Simulation summary

According to ωB97M-V//ωB97X-D3(BJ), gaseous MnBr (name: manganese monobromide) has a Mn(4s) character of the attached electron's orbital at the anion's equilibrium geometry of 79 %, a Mn(3d) character of the attached electron's orbital at the anion's equilibrium geometry of 7 %, a Br(4p) character of the attached electron's orbital at the anion's equilibrium geometry of 6 %, a weight of the relaxed anion's excess-electron orbital outside the span of the occupied free-atom shells of 7 % and a root-mean-square orbital radius r_rms of the excess electron (relaxed anion) of 2.2 Å. According to ωB97M-V//ωB97X-D3(BJ), gaseous Mn(MeCp) (name: (methylcyclopentadienyl)manganese) has a Mn(4s) character of the attached electron's orbital at the anion's equilibrium geometry of 87 %, a weight of the relaxed anion's excess-electron orbital outside the span of the occupied free-atom shells of 9 % and a root-mean-square orbital radius r_rms of the excess electron (relaxed anion) of 2.3 Å. At the ωB97M-V//ωB97X-D3(BJ) level, gaseous Mn(OAc) (name: (acetato)manganese) shows a Mn(4s) character of the attached electron's orbital at the anion's equilibrium geometry of 79 %, a Mn(3d) character of the attached electron's orbital at the anion's equilibrium geometry of 5 %, an O(2p) character of the attached electron's orbital at the anion's equilibrium geometry of 4 %, a weight of the relaxed anion's excess-electron orbital outside the span of the occupied free-atom shells of 11 % and a root-mean-square orbital radius r_rms of the excess electron (relaxed anion) of 2.3 Å. According to ωB97M-V//ωB97X-D3(BJ), gaseous MnBr2 (name: manganese dibromide) has a Mn(4s) character of the attached electron's orbital at the anion's equilibrium geometry of 49 %, a Mn(3d) character of the attached electron's orbital at the anion's equilibrium geometry of 47 % and a root-mean-square orbital radius r_rms of the excess electron (relaxed anion) of 1.8 Å.